hexagonal Al$_9$Ni in No. 187
functional: EAM (force field)
V/N: 16.3 Å^3/atom

tetragonal InSn$_5$Y$_2$ in No. 139
functional: DFT-PBE
V/N: 26.2 Å^3/atom